DFT results

According to optB86b-vdW, Ta_Mo (site 2 of 3) in WMo₃S₂Se₆ (Pm, No. 6) (substitution level 1/6) (remark: doubtful: it includes the strain energy of another functional's geometry) has a substitution energy of -0.16 eV.

At the PBEsol+DMFT level, CuF3 (R-3c) shows a largest lasting moment of a d shell in the paramagnet of 1.784 μB and a largest instantaneous moment of a d shell of 1.835 μB.

At the r²SCAN level, Ge substituting for Cu in delafossite ScCuO2 (R-3m) (1 in 7) shows a lattice constant a of 3.195 Å, a lattice constant c of 17.32 Å, a mean distance from the doped site to its 2 nearest neighbours of 2.070 Å and a change in volume per atom of 0.354 %.

At the r²SCAN level, Cu_Pt (next to 4 Pd and 8 Pt) in MoPt₆Pd (P4/mmm, No. 123) (substitution level 1/24) shows a lattice constant a of 3.925 Å, a lattice constant c of 7.833 Å, a mean distance from the doped site to its 12 nearest neighbours of 2.778 Å and a change in volume per atom of -0.550 %.

At the PBEsol level, a (001) film of Nb (about 14 Å thick) shows a calculated band gap of 0.00 eV.

At the PBEsol level, TaNb₃Co₈Ga₄ (Pm-3m, No. 221) shows an energy of mixing from TaCo2Ga and NbCo2Ga in the Fm-3m structure of -0.316 meV/atom.

At the HSE12s level, the (10-10) surface of ZrCoC (P-62m) (10.3 Å film) shows a net magnetic moment of 0.46 μB/atom.

At the r²SCAN level, BaAu₂P₄ (Fddd, No. 70) shows a formation energy of -0.59 eV/atom.

According to r2SCAN+SOC, Na₂CdSTe(11-20) (P3m1, No. 156) (6.8 Å thick) has an ionization energy of 4.89 eV.

According to r²SCAN, Pt₂SSe₂Te (Cm, No. 8) has a density of states within about 0.4 eV of the Fermi level of 0.192 states/eV per atom.

According to MACE-MPA-0 (machine-learned potential), neutral Znᵢ in Y₂NiZn₇ (P-4m2, No. 115) (30-atom supercell, referenced to the pure elements) has a formation energy of 0.23 eV.

According to r2SCAN+rVV10, neutral v_Cr in CrTe₂I (C2/m, No. 12) (24 atoms/cell) (remark: doubtful) has a net spin moment of the cell of 12.02 μB and a largest spin moment on one atom of 3.315 μB.

At the PBEsol level, Ga_Al in Zn₂AlNO₂ (Cmc2₁, No. 36) (substitution level 1/6) shows a substitution energy of 2.19 eV.

At the optB88-vdW level, the (010) surface of Ag2Cu3In (Cm) (7.6 Å film) (remark: doubtful: it includes the strain energy of another functional's geometry) shows a surface energy of 1.31 J/m2.

According to HSE06, Ba₂InO₃Cl(100) (P4/nmm, No. 129) (8.4 Å thick) has an electron affinity of 2.69 eV.

At the PET-OMat-S (machine-learned potential) level, As_S (next to 2 Au) in LaAuS₂ (Pc, No. 7) (substitution level 1/16) shows a substitution energy of 1.70 eV.